Computed values

Q: What does DFT-r2SCAN give for hexagonal PbPt?
A: The magnetic moment is 0.0 μB per atom.

Task: estimate the DFT-r2SCAN result for trigonal LiO₆SbTe (space group P3̄1c, trigonal).
Answer: density 5.32 g/cm³, energy above competing phases 0 meV/atom and cohesive energy 4.05 eV/atom

Q: What does DFT-r2SCAN give for NiAs-type SbTi (space group P6₃/mmc, hexagonal)?
A: The density is 6.39 g/cm³, the energy above competing phases is -54 meV/atom, the cohesive energy is 4.18 eV/atom and the states at Fermi level is 0.77 per eV per atom.

Task: estimate the DFT-r2SCAN result for monoclinic O₇PbTi₃ (space group P2₁/m, monoclinic).
Answer: lattice thermal conductivity along a at 300 K by the Boltzmann equation in r2SCAN 2.49 W/(m K), lattice thermal conductivity along b at 300 K by the Boltzmann equation in r2SCAN 4.14 W/(m K), lattice thermal conductivity along c at 300 K by the Boltzmann equation in r2SCAN 1.81 W/(m K), free path beyond which half of the heat is carried at 300 K by the Boltzmann equation in r2SCAN 6.4 nm, mean lattice thermal conductivity with one isotope of each element at 300 K by the Boltzmann equation in r2SCAN 2.81 W/(m K) and share of the heat-carrying phonons' scattering that is by four-phonon collisions at 300 K by the Boltzmann equation in r2SCAN 10.2 %

Task: estimate the Boltzmann equation in r²SCAN, with F's mass set to 1 result for monoclinic Cr₂F₅ (space group C2/c, monoclinic) (temperature: 300, mass of: F, mass: 1.0) (remark: without scattering by spins).
Answer: lattice thermal conductivity along b at 300 K by the Boltzmann equation in r2SCAN, with one element's mass changed 24.24 W/(m K) and lattice thermal conductivity along c at 300 K by the Boltzmann equation in r2SCAN, with one element's mass changed 23.41 W/(m K)

Task: estimate the r²SCAN+rVV10 result for AgMgGaSe3 (space group Cm).
Answer: largest coupling of a longitudinal thickness vibration 0.8 %, largest longitudinal piezoelectric strain coefficient 5.0 pC/N, largest longitudinal piezoelectric stress coefficient 0.23 C/m², largest transverse coefficient e31,f of a clamped film 0.26 C/m², largest longitudinal piezoelectric voltage coefficient 65.8 mV m/N and largest harvesting figure e31,f²/ε 0.9 GPa

Q: What does DFT-r2SCAN give for orthorhombic AuCa₂N (010) (space group Cmcm, orthorhombic)?
A: The work function is 4.0 eV.

Q: What does DFT-HSE06 give for orthorhombic Ge₂LiN₃ (space group Cmc2₁, orthorhombic)?
A: The lattice thermal conductivity in its best direction at 300 K by the Boltzmann equation in HSE06 is 56.73 W/(m K).

Q: What does DFT-r2SCAN give for MoZn3 (space group Pm-3m)?
A: The formation energy is -0.1 eV per atom.

Q: What does Boltzmann equation in r²SCAN+rVV10, with Mg's mass set to 40.1 give for trigonal MgP₂Zn₂ (space group P3̄m1, trigonal) (temperature: 300, mass of: Mg, mass: 40.1)?
A: The mean lattice thermal conductivity at 300 K by the Boltzmann equation in r2SCAN, with one element's mass changed is 3.79 W/(m K), the lattice thermal conductivity in its best direction at 300 K by the Boltzmann equation in r2SCAN, with one element's mass changed is 4.20 W/(m K), the lattice thermal conductivity in its worst direction at 300 K by the Boltzmann equation in r2SCAN, with one element's mass changed is 2.97 W/(m K), the ratio of the best direction's lattice thermal conductivity to the worst's at 300 K by the Boltzmann equation in r2SCAN, with one element's mass changed is 1.41, the mean lattice thermal conductivity with one isotope of each element at 300 K by the Boltzmann equation in r2SCAN, with one element's mass changed is 3.87 W/(m K) and the mean width of the phonons, as a share of their frequency, at 300 K by the Boltzmann equation in r2SCAN, with one element's mass changed is 3.80 %.

Q: What does DFT-r2SCAN give for cubic AuMnSn (210) (space group F4̄3m, cubic)?
A: The surface energy is 1.1 J/m².

Task: estimate the DFT-r2SCAN result for tetragonal Al₄CoGe₂Nd₂ (space group I4/mmm, tetragonal).
Answer: width of the hyperbolic range of photon energy 0.16 eV, chroma C* 3, lightness L* 72, redness a* 3, yellowness b* 0.0 and least plasma energy over polarisations 1.44 eV

Q: What does r²SCAN+DMFT at 600 K with a fixed double counting give for monoclinic Cr₂CsTe₄ (space group P2/m, monoclinic) (remark: with mostly assumed scattering)?
A: The paramagnet's power factor at 600 K by DMFT is 1.9 μW/(cm K²) and the paramagnet's electronic thermal conductivity at 600 K by DMFT is 5.6 W/(m K).

Q: What does a fit to the RPA's screening (on r²SCAN's bands) give for Y2WO6 (space group P2/c)?
A: The inverse range of the screening is 1.43 Å⁻¹.

Task: estimate the r²SCAN+U result for Cu3VO6 (space group Cmc21).
Answer: largest atomic moment 0.70 μB, magnetisation 0.00 T and lead of parallel spins over the best other order -1 meV per magnetic atom

Task: estimate the DFT-r2SCAN result for tetragonal O₄PbZr (space group I4₁/a, tetragonal).
Answer: electronic permittivity by r2SCAN 6.01